{"formula": "InxGa1−xAs (x = 0.625)/In0.4375Al0.5Ga0.0625As0.75Sb0.25, (001) orientation, at the in-plane lattice constant of InP", "xc": "HSE06 with spin–orbit coupling", "conduction-band offset (In0.4375Al0.5Ga0.0625As0.75Sb0.25 minus In0.625Ga0.375As) [eV]": 0.694, "valence-band offset (In0.625Ga0.375As minus In0.4375Al0.5Ga0.0625As0.75Sb0.25) [eV]": -0.0580, "computed Eg(In0.625Ga0.375As) [eV]": 0.536, "computed Eg(In0.4375Al0.5Ga0.0625As0.75Sb0.25) [eV]": 1.17}
{"formula": "NbSe2(0001) on a V2O5(001) substrate", "xc": "r²SCAN+rVV10", "shortest distance across the interface [angstrom]": 3.05, "interface dipole Δ [eV]": -1.47}
{"formula": "NiGa/InAs(100) Schottky contact", "xc": "r²SCAN with HSE06 band edges", "remark": "this method failed a lab check: a barrier's change between two contacts on one III–V crystal; this method failed a lab check: a barrier's change between two nitrides or other such compounds on Si or Ge", "n-type SBH [eV]": -0.122, "p-type SBH [eV]": 0.372}
{"formula": "film of Na2S(110) on InSb(110)", "xc": "r²SCAN+rVV10 with HSE06 band edges", "valence-band offset (Na2S minus InSb) [eV]": -2.56, "conduction-band offset (Na2S minus InSb) [eV]": 0.940}
{"formula": "F-43m CdS(110) on R-3m NaInS2(10-14)", "xc": "r²SCAN+rVV10", "interfacial work of separation [J m-2]": 0.599, "shortest distance across the interface [angstrom]": 2.62, "interface dipole Δ [eV]": 0.954}
{"formula": "Ag(100) on a Fe(100) substrate", "xc": "r²SCAN+rVV10", "interfacial work of separation [J m-2]": 3.09, "shortest distance across the interface [angstrom]": 2.75, "V_CPD [eV]": 0.483}
{"formula": "monolayer MoTe2 on Ti(11-20)", "xc": "r²SCAN+rVV10", "remark": "the sheet didn't stay whole", "rigid work of separation [J m-2]": 2.60, "monolayer–substrate separation [angstrom]": 2.12, "contact work function [eV]": 3.27, "vacuum level change (sheet-covered minus bare surface) [eV]": 1.22}
{"formula": "Ru(10-10) on a tetragonal YSi2(001) substrate", "xc": "r²SCAN+rVV10", "interfacial work of separation [J m-2]": 4.65, "shortest distance across the interface [angstrom]": 2.27, "V_CPD [eV]": 0.264}
{"formula": "CaAl4O7(100) on a CaGa4O7(100) substrate", "xc": "r²SCAN+rVV10", "interfacial work of separation [J m-2]": 2.53, "shortest distance across the interface [angstrom]": 1.76, "interface dipole Δ [eV]": -0.100}
{"formula": "Y2(O2)3", "sg": "R-3c", "xc": "r²SCAN", "formation energy [eV per atom]": -2.25}
{"formula": "film of Li2Se(111) on Ge(111)", "xc": "r²SCAN+rVV10 with HSE06 band edges", "valence-band offset (Li2Se minus Ge) [eV]": -0.702, "conduction-band offset (Li2Se minus Ge) [eV]": 2.30}
{"formula": "TiN(001) on HfSiO4(100) (zircon structure)", "xc": "r²SCAN+rVV10", "remark": "this method failed a lab check: a work of adhesion's change between two substrates", "interfacial work of separation [J m-2]": 0.720, "work of adhesion Wad (at most 2γ_metal) [J m-2]": 0.724, "Young's contact angle [degrees]": 126}
{"formula": "Ba(110)/W2C(111) (ζ-Fe2N type) interface", "xc": "r²SCAN+rVV10", "interfacial work of separation [J m-2]": 2.18, "work of adhesion Wad (at most 2γ_metal) [J m-2]": 0.798, "Young's contact angle [degrees]": 0, "equilibrium interfacial distance d0 [angstrom]": 1.94}
{"formula": "Ag2F(10-10) on a rhombohedral CuAlO2(01-12) substrate", "xc": "r²SCAN+rVV10", "remark": "this method failed a lab check: work of separation", "interfacial work of separation [J m-2]": 1.37}
{"formula": "tungsten rhenium carbide W3ReC4", "sg": "P-6m2", "xc": "r²SCAN", "K0 [GPa]": 414}
{"formula": "film of CuAlS2(110) on PbTi3O7(100)", "xc": "r²SCAN+rVV10 with HSE06 band edges", "valence-band offset (CuAlS2 minus PbTi3O7) [eV]": 0.559, "conduction-band offset (CuAlS2 minus PbTi3O7) [eV]": 0.408}
{"formula": "film of GaAs(111)B on Sb2TeSe2(0001)", "xc": "r²SCAN+rVV10 with HSE06 band edges", "valence-band offset (GaAs minus Sb2TeSe2) [eV]": 0.990, "conduction-band offset (GaAs minus Sb2TeSe2) [eV]": 1.79}
{"formula": "Ni(001) on La2SiO5(100) (X1 oxyorthosilicate structure)", "xc": "r²SCAN+rVV10", "remark": "this method failed a lab check: a work of adhesion's change between two substrates", "interfacial work of separation [J m-2]": 1.42, "work of adhesion Wad (at most 2γ_metal) [J m-2]": 1.42, "Young's contact angle [degrees]": 121}
{"formula": "Li2O(111) contacted by Fe(110)", "xc": "r²SCAN+rVV10 with HSE06 band edges", "remark": "this method failed a lab check: a barrier's change between two metals on one substrate", "n-type SBH [eV]": 4.61, "p-type SBH [eV]": 2.06}
{"formula": "Fm-3m Ir(110) on R-3m SrNiF6(11-20)", "xc": "r²SCAN+rVV10", "shortest distance across the interface [angstrom]": 2.00, "interface dipole Δ [eV]": -2.51}
{"formula": "AuIr on amorphous HfSiO4", "xc": "r²SCAN with HSE06 band edges", "remark": "a learned potential made the glass; doubtful", "p-type SBH [eV]": 3.75}
{"formula": "HfSe3(001) on a CaTiO3(100) substrate", "xc": "r²SCAN+rVV10", "interfacial work of separation [J m-2]": 0.388, "shortest distance across the interface [angstrom]": 3.21, "interface dipole Δ [eV]": -0.189}
{"formula": "Ni3B(010) on a Sb2Te3(0001) substrate", "xc": "r²SCAN+rVV10", "remark": "this method failed a lab check: work of separation", "interfacial work of separation [J m-2]": 2.48}
{"formula": "TbZn(100) on an AlN(10-10) substrate, coincidence cell 2", "xc": "r²SCAN+rVV10", "shortest distance across the interface [angstrom]": 2.54, "interface dipole Δ [eV]": -0.218}
{"formula": "Li3NbO4(100) on a PdSe2(001) substrate", "xc": "r²SCAN+rVV10", "interfacial work of separation [J m-2]": 0.435, "shortest distance across the interface [angstrom]": 2.74, "interface dipole Δ [eV]": -0.103}
{"formula": "Ir(111) on a ZrRu(100) substrate, coincidence cell 3", "xc": "r²SCAN+rVV10", "interfacial work of separation [J m-2]": 5.40, "shortest distance across the interface [angstrom]": 2.61, "V_CPD [eV]": 1.41}
{"formula": "cementite-type Pd3P (111) surface", "xc": "r²SCAN", "E_vac − EF [eV]": 4.75}
{"formula": "Fm-3m Pt(111) on R-3m BaTiF6(11-20)", "xc": "r²SCAN+rVV10", "remark": "this method failed a lab check: work of separation", "interfacial work of separation [J m-2]": 0.427}
{"formula": "R-3m NiCl2(0001) on Fd-3m ZnGa2O4(111)", "xc": "r²SCAN+rVV10", "interfacial work of separation [J m-2]": 0.559, "shortest distance across the interface [angstrom]": 2.26, "interface dipole Δ [eV]": -0.190}
{"formula": "P63mc ZnO(10-10) on C2/m HgCdO2(11-1), fit 2", "xc": "r²SCAN+rVV10 with HSE06 band edges", "valence-band offset (ZnO minus HgCdO2) [eV]": -0.617, "conduction-band offset (ZnO minus HgCdO2) [eV]": 0.0537}
{"formula": "BeGeN2", "sg": "Pna21", "case": "partner: Ag(111)", "xc": "r²SCAN+rVV10", "interfacial adhesion work W_adh with Ag(111) at the r²SCAN+rVV10 level [J m-2]": 1.87, "adhesion-to-cohesion ratio for contact with silver (111) at the r²SCAN-rVV10 level": 0.79, "interfacial energy γ with the silver (111) surface calculated using r2SCAN+rVV10 [J m-2]": 1.73}
{"formula": "Fm-3m CaO(100) on P4/nmm Ba2OTe(001)", "xc": "r²SCAN+rVV10", "interfacial work of separation [J m-2]": 0.390, "shortest distance across the interface [angstrom]": 3.04, "interface dipole Δ [eV]": -0.194}